We ran VASP (LDA) on InP (Tl knock-on, strain +1%) and found that its critical electron energy for knock-on displacement is 579 keV, its formation energy E_f of the Frenkel pair is 4.80 eV, its barrier to recombination is 0.328 eV and its volume change due to lattice relaxation around the pair is -6.57 Å^3.
When intermetallic LiCaPtBi (F-43m) is calculated with r2SCAN meta-GGA, the net magnetic moment μ is 0.00 Bohr magnetons per atom.
We ran r2SCAN meta-GGA on Li2BaCaH6 (R3) and found that its formation energy from the elements is -0.57 eV atom⁻¹.
We ran r2SCAN+rVV10 on NaSrPO4 (C2/m) and found that its atomic volume is 13.2 Å³ per atom.
We ran r2SCAN meta-GGA on TaRu3C (tantalum ruthenium carbide) (Pm-3m) and found that its D_calc is 12.63 g/cm³, its cohesive energy of the solid is 6.97 eV atom⁻¹ and its total DOS at the Fermi energy is 0.64 per eV per atom.
We ran r2SCAN meta-GGA on Sc2SnC MAX phase and found that its atomic volume is 18.2 Å³ per atom.
When strontium hexafluorosilicate (R-3m) is calculated with r2SCAN+U, at the ground state's structure, the estimated energy gap from the Eu²⁺ 5d level to the bottom of the conduction band is 0.94 eV.
When HfO2: monoclinic HfO2 with 1 N and 1 Si added, and 1 O removed, in charge state +2, structure f9b45b is calculated with our DFT code (PBEsol), the E_rel (start = 0) is -0.18 eV.